Calculated properties

crystal & system & method & remark & result \\
\hline
α-cristobalite SiO$_2$(101) with a single-silanol density of 4.9 nm⁻² & band of the rock of CH3 bonded to Si (mixed with the antisymmetric Si-C stretch of CH3 bonded to Si; the 2nd highest in wavenumber of 3 such; 2 modes per cell) at the reacting site before the step O-SiMe3* + [AlMe2(OiPr)]2 → O-Al2Me3(OiPr)2* + SiMe4 (earlier: SiMe3(NMe2) binds at O-H and loses NMe2 as HNMe2), 1.6 nm² supercell & GGA-PBEsol & not checked against measurements; rough, from few k-points & sum of the two in-plane components of the infrared intensity per cell 82 km/mol \\
clean 2×1-reconstructed Si(001) surface & band of the twist of SiH2 bonded to two Ge (one mode per cell) at the reacting site after the step SiH2(g) → SiH2* (at neighbouring atoms of two dimers in one row (bare Ge and bare Ge)), 2.4 nm² supercell & r²SCAN+rVV10 & not checked against measurements; the product may have lower forms & absolute IR intensity A per cell (E-field perpendicular to the surface) 0.0 km/mol \\
a-InGaZnO$_4$ terminated by OH at an areal density of 6.9 nm⁻² & band of the bend of OH bonded to two Zn (mixed with the bend of OH bonded to Ga; the higher in wavenumber of 2 such; one mode per cell) at the reacting site before the step O-SiH3* + H2O → O-SiH2(OH)* + H2 (earlier: SiH3(NiPr2) binds at O-H and loses NiPr2 as HNiPr2), 1.2 nm² supercell & r²SCAN+rVV10 & not checked against measurements; one small patch, and a learned potential made the glass & absolute IR intensity A per cell (E-field perpendicular to the surface) 6.5 km/mol \\
(0001) face of beta-Si$_3$N$_4$ carrying 6.0 NH$_2$ sites and 6.0 NH sites per nm² & band of the Si-N stretch of NH2 bonded to Hf and Si (mixed with the motion of the slab's own bonds; 5 modes per cell) at the reacting site before the step N-HfCl3* + NH3 → N-HfCl2(NH2)* + HCl (earlier: HfCl4 binds at N-H and loses Cl as HCl), 1.5 nm² supercell & r²SCAN+rVV10 & not checked against measurements & absolute IR intensity A per cell (E-field perpendicular to the surface) 160 km/mol \\
hydroxyl-terminated monoclinic HfO$_2$($\bar{1}$11) with 2.3 terminal and 2.3 bridged OH per nm² & band of the antisymmetric Si-Cl stretch of Cl bonded to Hf and Si (mixed with the antisymmetric Hf-O stretch of O bonded to three Hf and Si; antisymmetric Hf-O stretch of OH bonded to two Hf; one mode per cell) at the reacting site after the step O-H* + SiCl4 → O-SiCl3* + HCl, 1.3 nm² supercell & GGA-PBEsol & not checked against measurements; the product may have lower forms; less sure, as it couples to atoms that were held; rough, from few k-points & sum of the two in-plane components of the infrared intensity per cell 19 km/mol \\
pristine Ru(0001) & band of the rock of CH2 bonded to N and Ru (mixed with the twist of CH2 bonded to N and Ru; one mode per cell) at the reacting site after the step NMe2* → MeN=CH2* + H* (earlier: NMe2 is adsorbed alone), 1.0 nm² supercell & GGA-PBEsol & not checked against measurements; the product may have lower forms & absolute IR intensity A per cell (E-field perpendicular to the surface) 0.0 km/mol \\
H/Ge(111) at 1 ML coverage (one H atop each surface Ge) & band of the bend of GeH bonded to three Ge (10 modes per cell) at the reacting site before the step Ge-H* + Hf(NMe2)4 → Ge-Hf(NMe2)3* + HNMe2, 1.2 nm² supercell & rev-vdW-DF2 & not checked against measurements & absolute IR intensity A per cell (E-field perpendicular to the surface) 0.0 km/mol \\